{"formula": "Ag", "sg": "Fm-3m", "xc": "rev-vdW-DF2", "bulk modulus B [GPa]": 104, "lab value": "bulk modulus 100.7 GPa (298 K, isothermal)"}